Calculations on W_Lu in zircon-type lutetium orthovanadate (16.7% W) with hybrid DFT (HSE06) yield a theoretical electronic gap between occupied and empty levels of 2.072 eV, a M_tot per cell of 3 μB and a largest local spin magnetic moment μ_spin of 0.748 μB.
Calculations on InGa2As3 in P1 with DFT (PBEsol) yield a theoretical electronic gap between occupied and empty levels of 0.071 eV.
Calculations on In substituting for Ga (site 1 of 3) in Ga3As2Sb in P21 (1 in 12) with WC yield a theoretical electronic gap between occupied and empty levels of 0.000 eV.
Calculations on MgAg2GeO4 in I-4 with DFT (PBEsol) yield a theoretical electronic gap between occupied and empty levels of 0.186 eV.
With DD-RSH-CAM, we obtain for Cu_Mg (site 4 of 4) in Mg2SeTe in Cm (1 in 16) a theoretical electronic gap between occupied and empty levels of 3.343 eV, a M_tot per cell of 1 μB and a largest local spin magnetic moment μ_spin of 0.860 μB.
Calculations on In7N2PAs4 in Imm2 with rMS-RPBEl yield a theoretical electronic gap between occupied and empty levels of 0.000 eV.
With DFT (r2SCAN), we obtain for Ta_Cu in stannite Cu2HgSnSe4 (1 in 8) a theoretical electronic gap between occupied and empty levels of 0.000 eV.
With hybrid DFT (HSE06), we obtain for the Rb-Sn-Bi compound RbSnBi in P63mc a theoretical electronic gap between occupied and empty levels of 0.176 eV.